Simulation summary

Within MS2, MoRhIr2 (P3m1, #156) (on the lattice of MoRhCo2) is found to have a density of states within about 0.2 eV of the Fermi level of 0.702 states/eV per atom and a mean Fermi velocity of 5.475 10⁵ m/s. SnSi4C5 (I-4m2, #119) was studied in PET-MAD-S 1.6 (machine-learned potential), where its shear modulus (Hill average) equals 151.2 GPa, its Young's modulus (Hill average) equals 360.0 GPa, its elastic constant C11 equals 439.0 GPa, its elastic constant C12 equals 22.60 GPa, its elastic constant C13 equals 122.3 GPa and its elastic constant C33 equals 331.9 GPa.